Simulation summary

## tetragonal SnO2 (P42/mnm) with 2.08% of the O atoms replaced by Se (1.1×10²¹ cm⁻³), periodic array of neutral dopants, at the undoped r2SCAN lattice, site symmetry m, no spin-orbit coupling
r²SCAN results
remark: the same calculation in HSE06 missed its lab check; another form is close in energy, and other methods may prefer it; other states lie between the host-like edges
calculated Δ(EC − EV) on doping for the host-like band edges: 0.210 eV

## InGaZnO4 (R3m) containing 1.4×10²¹ cm⁻³ of H_O defects (2.78% of O sites), crystal with Ga and Zn in separate layers, periodic array of neutral dopants, site beside 1 Ga and 3 Zn, at the undoped r2SCAN lattice, site symmetry m, no spin-orbit coupling
r²SCAN results
remark: the same calculation in HSE06 missed its lab check
calculated Δ(EC − EV) on doping for the host-like band edges: 0.309 eV

## 4H-SiC (P63mc) with Bi on 2.78% of the Si sites (1.3×10²¹ cm⁻³), periodic array of neutral dopants, site beside 4 C (quasi-cubic), at the undoped r2SCAN lattice, site symmetry 3m, no spin-orbit coupling
LAK on r2SCAN geometries results
remark: not checked against measurements; another form is close in energy, and other methods may prefer it; its carriers are neither clearly free nor bound
calculated Δ(EC − EV) on doping for the host-like band edges: -0.153 eV

## 2H-MoS2 (P63/mmc) doped on the S site to As/(As + S) = 6.25% (2.3×10²¹ cm⁻³), bulk layered crystal, periodic array of neutral dopants, at the undoped r2SCAN+rVV10 lattice, no spin-orbit coupling
LAK on r2SCAN+rVV10 geometries results
remark: the same calculation in HSE06 missed its lab check
calculated Δ(EC − EV) on doping for the host-like band edges: -0.195 eV

## GaN (P63mc) with Zn on 2.78% of the Ga sites (1.2×10²¹ cm⁻³), periodic array of neutral dopants, at the undoped r2SCAN lattice, no spin-orbit coupling
r²SCAN results
remark: the same calculation in HSE06 missed its lab check
calculated Δ(EC − EV) on doping for the host-like band edges: -0.082 eV

## hexagonal ZnO (P63mc) with Nb substituting for 6.25% of the Zn atoms (2.6×10²¹ cm⁻³), periodic array of neutral dopants, at the undoped r2SCAN lattice, no spin-orbit coupling
r²SCAN results
remark: the same calculation in HSE06 missed its lab check
calculated Δ(EC − EV) on doping for the host-like band edges: -0.017 eV

## As-substituted Si3Ge (P-4m2, 2.08% of Si atoms replaced, dopant density 7.5×10²⁰ cm⁻³), ordered alloy, periodic array of neutral dopants, site beside 2 Si and 2 Ge, at the undoped r2SCAN lattice, site symmetry mm2, no spin-orbit coupling
TASK on r2SCAN geometries results
remark: the same calculation in HSE06 missed its lab check; another form is close in energy, and other methods may prefer it
calculated Δ(EC − EV) on doping for the host-like band edges: -0.002 eV

## 2H-MoS2 (space group P63/mmc) with As replacing 2.08% of the S atoms (7.7×10²⁰ cm⁻³), bulk layered crystal, periodic array of neutral dopants, at the undoped r2SCAN+rVV10 lattice, no spin-orbit coupling
LAK on r2SCAN+rVV10 geometries results
remark: the same calculation in HSE06 missed its lab check
calculated Δ(EC − EV) on doping for the host-like band edges: -0.064 eV

## InGaZnO4 (R3m) containing 3.1×10²¹ cm⁻³ of B_In defects (25% of In sites), crystal with Ga and Zn in separate layers, periodic array of neutral dopants, at the undoped r2SCAN lattice, site symmetry m, no spin-orbit coupling
TASK on r2SCAN geometries results
remark: the same calculation in HSE06 missed its lab check; the host is distorted throughout the cell
calculated Δ(EC − EV) on doping for the host-like band edges: 0.201 eV

## Mg-doped InP (F-43m, 6.25% of In sites substituted, 1.2×10²¹ cm⁻³), periodic array of neutral dopants, at the undoped r2SCAN+rVV10 lattice, no spin-orbit coupling
LAK on r2SCAN geometries results
remark: the same calculation in HSE06 missed its lab check
calculated Δ(EC − EV) on doping for the host-like band edges: 0.103 eV

## Pb-doped Ge (Fd-3m, 6.8×10²⁰ cm⁻³, 1.56 at.% substitutional Pb), periodic array of neutral dopants, at the undoped r2SCAN lattice, no spin-orbit coupling, conduction band edge taken at L
TASK on r2SCAN geometries results
remark: the same calculation in HSE06 missed its lab check; other states lie between the host-like edges; the band edge that is followed isn't the host's outermost in this method
calculated Δ(EC − EV) on doping for the host-like band edges: -0.047 eV

## 2H-MoS2 (P63/mmc) doped on the S site to P/(P + S) = 6.25% (2.3×10²¹ cm⁻³), bulk layered crystal, periodic array of neutral dopants, at the undoped r2SCAN+rVV10 lattice, no spin-orbit coupling
LAK on r2SCAN+rVV10 geometries results
remark: the same calculation in HSE06 missed its lab check
calculated Δ(EC − EV) on doping for the host-like band edges: -0.260 eV

## 3C-SiC crystal (F-43m) with 1.8×10²¹ gallium atoms per cubic centimeter incorporated on 3.7% of its silicon sites, periodic array of neutral dopants, at the undoped r2SCAN lattice, no spin-orbit coupling
HSE06 on r2SCAN geometries results
remark: this method missed its lab check
calculated Δ(EC − EV) on doping for the host-like band edges: -0.152 eV

## InGaZnO4 (R3m) containing 1.4×10²¹ cm⁻³ of Hf_Ga defects (11.1% of Ga sites), crystal with Ga and Zn in separate layers, periodic array of neutral dopants, at the undoped r2SCAN lattice, no spin-orbit coupling
r²SCAN results
remark: the same calculation in HSE06 missed its lab check
calculated Δ(EC − EV) on doping for the host-like band edges: 0.094 eV

## hexagonal ZnO (P63mc) with Al substituting for 6.25% of the Zn atoms (2.6×10²¹ cm⁻³), periodic array of neutral dopants, at the undoped r2SCAN lattice, no spin-orbit coupling
LAK on r2SCAN geometries results
remark: the same calculation in HSE06 missed its lab check
calculated Δ(EC − EV) on doping for the host-like band edges: -0.066 eV

## B-doped Ge (Fd-3m, 6.8×10²⁰ cm⁻³, 1.56 at.% substitutional B), periodic array of neutral dopants, at the undoped r2SCAN lattice, no spin-orbit coupling, conduction band edge taken at L
r²SCAN results
remark: the same calculation in HSE06 missed its lab check; the band edge that is followed isn't the host's outermost in this method
calculated Δ(EC − EV) on doping for the host-like band edges: -0.027 eV